DFT results

compound	space group	case	theory	remark	magnetic moment [μB/atom]	lab value
GdCuSi	P6_3/mmc	-	SOGGA	-	2.4	GdCuSi (AlB2 type, P6/mmm): saturation moment per atom = 2.3 μB
CuAgAlFeS4	P2	periodic 2/2 multilayer	PBEsol	not the ground state	0.6	-